First-principles data

formula	symmetry	system	method	remark	result	experiment
perovskite YGaO$_3$	-	-	DFT-r2SCAN	-	a-axis lattice constant 5.535 angstrom; unit-cell parameter b 7.545 angstrom; length of lattice vector c 5.256 angstrom	-
LaNiO3	R-3c	Hf substituting for Ni, 25% Hf	PBEsol+SOC	-	density of states within about 0.4 eV of the Fermi energy 0.241 states/eV per atom; total spin moment per cell 3.754 Bohr magnetons; maximum local spin moment 1.186 Bohr magnetons; magnitude of the largest atomic orbital magnetic moment 0.109 Bohr magnetons	-
NiCuTe	#216	neutral Te vacancy defect ($\mathrm{Vac_{Te}}$), 24-atom cell, from the pure elements	DFT-PBEsol	-	formation enthalpy 3.5 eV	-
Y$_6$BS$_5$	#12	neutral S vacancy defect ($\mathrm{Vac_{S}}$) (site 1 of 3), 36-atom cell	DFT-PBEsol	-	density of states within about 0.4 eV of the Fermi energy 0.328 states/eV per atom	-
Ti$_5$Co	#194	-	DFT-PBEsol	-	density of states within about 0.4 eV of the Fermi energy 1.207 states/eV per atom	-
Pd4Zn2GaSn	P4/mmm	Cd substituting for Zn (14-fold site), 1 in 8	DFT-r2SCAN	-	ΔE$_{sub}$ 0.1 eV	-
GaB$_4$As$_5$ (100) surface	#44	6.9 Å film	HISS	-	calculated min. direct gap 1.489 eV	-
Ti$_2$V$_3$C$_4$	#12	Cr-on-vanadium substitution ($\mathrm{Cr_{V}}$) (5-fold site), 1 in 9	DFT-HSE06	-	ΔE$_{sub}$ 2.3 eV	-
zirconium disulphide (ZrS$_2$)	#227	(001) face, 10.3 Å film	HISS	-	calculated E$_g$ 1.9 eV	ZrS2 (P-3m1): band gap = 1.68 eV (n-type)
FeB	Cmcm	(100) surface, 4.2 Å film	DFT-PBEsol	-	density of states within about 0.2 eV of the Fermi energy 0.774 states/eV per atom; spin polarisation in the vicinity of the Fermi level -40.96 %; maximum local spin moment 1.774 Bohr magnetons	-
ScTiNi$_4$Al$_2$	#123	Ta-on-Ti substitution ($\mathrm{Ta_{Ti}}$), 1 in 4	DFT-HSE06	-	density of states within about 0.4 eV of the Fermi energy 0.439 states/eV per atom	-
PdNi$_5$ (11$\bar{2}$0) surface	#187	5.1 Å film	N12	-	density of states within about 0.2 eV of the Fermi energy 1.839 states/eV per atom; spin polarisation in the vicinity of the Fermi level -80.60 %; maximum local spin moment 0.745 Bohr magnetons	-
Na$_3$H$_2$I	-	thin film exposing the (100) face, about 9 Å thick (on the ordered crystal's own axes), with Rb for the outermost Na	HISS	-	electron affinity (EA) 0.6 eV	-
K$_6$AsBi (11$\bar{2}$0) surface	#187	11.9 Å film	PET-OMat-S (machine-learned potential)	-	surface energy σ 0.2 J m-2	-
infinite-layer SrCuO$_2$	#123	Si-on-Cu substitution ($\mathrm{Si_{Cu}}$), 25% Si	WC	-	density of states within about 0.4 eV of the Fermi energy 0.493 states/eV per atom	-
MnVCo$_4$Sn$_6$	#71	-	DFT-PBEsol	-	magnetic moment 0.5 Bohr magnetons per atom	-
Ta$_2$Ti$_3$C$_5$ (001) surface	#71	7.7 Å film	MS0	-	work function Φ 3.6 eV	-
rhombohedral diantimony tritelluride	-	Be-on-Sb substitution ($\mathrm{Be_{Sb}}$), 1 in 14	PBEsol+D3(BJ)	-	calculated width of the largest electronic gap close to E$_F$ 0.457 eV; calculated gap between the highest occupied and lowest unoccupied levels 0.000 eV	undoped Sb2Te3 (rhombohedral, R-3m): band gap = 0.3 eV
AgCu$_3$Zn$_4$	#123	neutral Zn vacancy defect ($\mathrm{Vac_{Zn}}$), 32-atom cell, from the pure elements	r²SCAN+SOC	doubtful: it includes the strain energy of another functional's geometry	formation enthalpy 1.1 eV	-
Ag2CoAlF7 weberite	-	neutral missing fluorine atom (next to 1 Al), simulation box of 44 atoms	PBEsol+DMFT	-	max. long-lived d moment (PM state) 2.933 Bohr magnetons; maximum instantaneous local moment of a d shell 2.944 Bohr magnetons	-
cesium hexafluoroaurate(V) (CsAuF$_6$)	#166	(11$\bar{2}$0) face, 4.0 Å film	DFT-HSE06	-	ionisation energy 10.2 eV	-
hexagonal vanadium diboride (10$\bar{1}$1) surface	-	7.8 Å film	r²SCAN+D3(BJ)-ATM	-	work function Φ 4.6 eV	VB2 (P6/mmm): work function = 4.03 eV (298 K)
TiCoSi	P21/m	-	PET-OMat-S (machine-learned potential)	-	lowest optical-branch frequency at the BZ center (negative for an imaginary mode) 114.3 1/cm	-
famatinite-type Cu$_3$AsSe$_4$	-	P-on-Cu substitution ($\mathrm{P_{Cu}}$) (site 2 of 2), 1 in 12	r²SCAN+SOC	doubtful: it includes the strain energy of another functional's geometry	ΔE$_{sub}$ 2.0 eV	-